{"formula": "InGeAsS", "sg": "R3m, No. 160", "case": "wavelength: 580, thickness: 500, diameter: 5, bias: 0, gap: HSE06, bands: semilocal", "xc": "a photodiode's simulation (drift-diffusion, with HSE06's gap and AMSET on r2SCAN's bands)", "QE at 580 nm [%]": 77, "saturation photocurrent per unit area [A/cm²]": 7605.6}
{"formula": "cubic K2Sn2O3", "case": "wavelength: 580, thickness: 600, diameter: 10, bias: 0.5, gap: G0W0, bands: semilocal", "xc": "a photodiode's simulation (drift-diffusion, with G0W0's gap and AMSET on r2SCAN's bands)", "QE at 580 nm [%]": 0.00, "η × f_3dB [GHz]": 0.00}